Computed values

Formula  Space group  System  Theory  High-frequency dielectric constant used as input to AMSET
Cu2TeSe3  Cc  -  perturbation theory (r²SCAN)  15.4
CuInSnS4  Imma  -  perturbation theory (r²SCAN)  8.9
Ag2GaAlTe4  I-4  -  perturbation theory (r²SCAN)  8.7
zinc-blende GaAs  -  -  perturbation theory (r²SCAN)  11.6
Be4Te3Se  I-42m  temperature: 900, bands: hse06, carriers: electrons, doping: 19  perturbation theory (r²SCAN)  6.6
CuGa2AsTe2  I-4m2  -  perturbation theory (r²SCAN)  12.4
BaSnGe3O9  P-6c2  -  perturbation theory (r²SCAN)  3.0
1T-ZrS2  P-3m1  temperature: 600, bands: hse06, carriers: holes, doping: 19  perturbation theory (r²SCAN)  8.1
chalcopyrite BeSnP2  -  -  perturbation theory (r²SCAN)  9.8
Mg5SeS4  I4/m  temperature: 600, bands: hse06, carriers: electrons, doping: 19  perturbation theory (r²SCAN)  5.1
Sr2PBr  R-3m  -  perturbation theory (r²SCAN)  4.9
SrV2O6  Pbcn  -  perturbation theory (r²SCAN)  5.0
Bi4Te3Se3  R3m  temperature: 600, bands: hse06, carriers: holes, doping: 19  perturbation theory (r²SCAN)  19.3
S4N2  P42nm  -  perturbation theory (r²SCAN)  3.7
In4Se3  Pnnm  temperature: 600, bands: hse06, carriers: electrons, doping: 19  perturbation theory (r²SCAN)  13.0
Ba4Cu2O7  C2/m  temperature: 900, bands: hse06, carriers: electrons, doping: 19  perturbation theory (r²SCAN+U)  5.2